DFT results

RPBE predicts that monoclinic Co3NiCu2 [Cm, monoclinic] has a net moment of 0.9 μB per atom.

LDA predicts that hexagonal V3Sb2Se3 [P-62m, hexagonal] has a net moment of 0.5 μB per atom.

LDA predicts that MnMoN2 [P-6m2] (at 12 GPa) has a net moment of 0.0 μB per atom.

WC gives CePdAs [P63/mmc] a net moment of 0.3 μB per atom.